According to optPBE-vdW, zirconium hafnium niobium nitride (ZrHfNbN3) (P3m1, no. 156) ((0001) biaxial strain, ε = -2.25%) has a theoretical band gap of 0.00 eV. At the r2SCAN level, Cd2SnSiP4 (I-4) shows a mean electron effective mass of 0.14 electron masses. At the r²SCAN+rVV10 level, Ti5Mo intermetallic (Cmmm, no. 65) (at the lattice parameters of V5Mo) shows a density of states within about 0.2 eV of the Fermi level of 1.301 states/eV per atom. At the r2SCAN level, TiGe (Pnma) shows a density of states within about 0.2 eV of the Fermi level of 0.298 states/eV per atom. According to mTASK, P3O4Br (P4/mmm, no. 123) has an onset of strong absorption (10 per μm) of 1.895 eV, a reflectance at 589 nm of 32.19 %, a refractive index at 589 nm of 3.467, an extinction coefficient at 589 nm of 0.704, a refractive index at 193 nm of 2.278 and an extinction coefficient at 193 nm of 1.499. At the PBEsol+DMFT level, Ti3Au intermetallic (P4/mmm, no. 123) ((001) biaxial strain, ε = +2%) shows a largest lasting moment of a d shell in the paramagnet of 0.192 μB, a largest instantaneous moment of a d shell of 1.683 μB and a mass enhancement of the quasiparticles of 1.217. At the PBEsol level, BePbSn2Te4 (P2/m) shows a bulk modulus of 49 GPa. At the MACE-MPA-0 (machine-learned potential) level, Mo6IrCu intermetallic (Pm-3, no. 200) shows a lowest optical phonon at the zone centre (negative if imaginary) of 48.11 cm⁻¹.